Calculations on tungsten in an interstitial position in monoclinic HfO<sub>2</sub> (charge +4, atom: Hf with 7 O at 2.01 to 2.34 Å and 1 W at 2.51 Å, 2.5 Å from the defect) with r2SCAN (remark: the ground state's spin is unsure) yield a ground-state partial charge on hafnium from Bader analysis of 2.41 e and a Hf Bader charge variation ΔQ with respect to the perfect lattice of -0.24 e.